With r²SCAN, we obtain for Mg2MoN3 (space group C2/c) a mean distance from the Mo site to its 5 nearest neighbours of 2.022 Å.
Calculations on monoclinic Mo$_2$Cr$_2$C$_3$ (space group C2/m, #12) with r²SCAN yield a mean distance from the Mo site to its 5 nearest neighbours of 2.156 Å.
With PBEsol, we obtain for monoclinic Mo$_6$C$_5$ (space group C2/m, #12) a mean distance from the Mo site to its 5 nearest neighbours of 2.140 Å.